DFT results

According to BEEF-vdW, a thin (0001)-oriented layer of Fe₂Co₃ (approx. thickness: 10 Å, orientation: {111} (parent cubic basis)) (remark: not the ground state) has a total magnetic moment per atom of 2.0 μB/atom.
According to r2SCAN+D3(BJ)+SOC, a neutral Hf-site vacancy (VHf) (site 1 of 2) in ordered Hf₀.₈Ti₀.₂S₂ (P3̄m1, trigonal) (45 atoms per supercell, pure elements as reference) (remark: doubtful: it includes the strain energy of another functional's geometry) has an energy of formation of 8.0 eV.
At the TASK level, an AgCoF₄(010) slab (Cmmm, orthorhombic) (14.5 Å slab) (remark: not the ground state) shows a largest local magnetic moment (spin contribution) of 3.258 Bohr magnetons.
According to DFT-LDA, I incorporated on the Te sublattice (ITe) in TiSTe (P2/m, monoclinic) (1 of 8 replaced) (remark: doubtful: it includes the strain energy of another functional's geometry) has a substitution energy E_sub of -0.7 eV.
At the r²SCAN level, Bi incorporated on the Co sublattice (BiCo) (site 1 of 2) in LiCoSO₄F (P1̄, triclinic) (1 of 4 replaced) shows a unit-cell edge length a of 5.181 angstrom, a b of 5.554 angstrom, a length of lattice vector c of 7.514 angstrom, a mean distance between the dopant and its 6 nearest neighbours of 2.315 angstrom and a volume change per atom of 7.790 %.
According to HISS, a 2D sheet of ordered WS₁.₅Te₀.₅ (P2/m, monoclinic) (thickness of 3 layers) has a computed energy gap of 1.5 eV.
At the HISS level, Cd5S3Se2 (Imm2) shows a computed minimum direct band gap of 2.082 eV.
According to r²SCAN, the (100) surface of Ca2BiF (P4/nmm) (11.6 Å film) has an E_vac − E_CBM of 2.2 eV.
At the DD-r2SCANH level, a neutral Cs-site vacancy (VCs) in Cs₂PtH₄ (P4₂/mnm, tetragonal) (simulation box of 28 atoms) shows a net spin magnetization integrated over the cell of 1 Bohr magnetons and a largest local magnetic moment (spin contribution) of 0.228 Bohr magnetons.
At the LMBJ level, a neutral O-site vacancy (VO) (next to 2 Ga) in BiGaO₃ (P2₁/c, monoclinic) (simulation box of 40 atoms) shows a computed largest energy gap near the Fermi level of 2.897 eV and a computed HOMO-LUMO energy gap ΔEHL of 2.897 eV.
According to r²SCAN, a neutral Fe antisite on the Pt site (FePt) in Fe₃Pt (Pm3̄n, cubic) (simulation box of 32 atoms) has a density of electronic states g(E) within roughly 0.4 eV on either side of the Fermi level of 0.491 states/eV per atom, a spin polarization near EF of -45.68 %, a net spin magnetization integrated over the cell of 75.69 Bohr magnetons and a largest local magnetic moment (spin contribution) of 3.077 Bohr magnetons.
According to GGA-PBEsol, Ga₅NPAs₃ (Imm2, orthorhombic) has a Debye temperature derived from elastic moduli of 372.5 K.